Computed values

DFT-r2SCAN predicts that Zn2Pd8Ta (space group C2/m) has an average Bader charge of Ta of 1.66 e, an average Bader charge of Pd of -0.33 e and an average Bader charge of Zn of 0.50 e.